- RbMnVCl6 (space group C2): HSE theoretical band gap 2.6 eV
- Cr(SO4)2 (space group P1): r2SCAN+U theoretical band gap 0.1 eV
- Ba2LuWO6 (space group R-3m): HSE theoretical band gap 0.8 eV
- Cs3RbCa2F9 (space group P-3m1): r²SCAN theoretical band gap 0.0 eV
- Li2UAt6 (space group P-31m): HSE theoretical band gap 2.2 eV
- KBa2PaSe5 (space group Immm): HSE theoretical band gap 1.9 eV
- AgGaTe3 (space group C2/c): r2SCAN+rVV10 theoretical band gap 0.1 eV
- Lu3TaO7 (space group C222_1): HSE theoretical band gap 5.0 eV